DFT results

| Crystal | Space group | System | Method | Result |
|---|---|---|---|---|
| Mg2CdSn3O6 | Cm | [100], [010] shear strain component = +6.75% | vdW-DF2 | electron effective mass m* 0.36 m_0 |
| YScC3N6 | Cm | - | DD-PBE0 | calculated energy gap 3.51 eV |